orthorhombic SrSc7Se4S4 (Pmmm) by r²SCAN => formation energy -1.96 eV/atom